First-principles data

With DFT-HSE06, we obtain for a (111)-oriented film of intermetallic EuPd$_3$ (film thickness ~7 Å) a calculated VBM–CBM gap of 0.0 eV.